First-principles data

Task: estimate the LDA result for a (100) film of MoCo2Pt (about 7 Å thick, with Rh for the outermost Co).
Answer: density of states within about 0.2 eV of the Fermi energy 1.301 states/eV per atom, spin polarization near E<sub>F</sub> -11.01 % and highest spin moment of any atom 0.697 Bohr magnetons

Q: What does vdW-DF give for the (100) surface of VTaC2 [C2/m] (6.5 Å film)?
A: The density of states within about 0.2 eV of the Fermi energy is 0.512 states/eV per atom.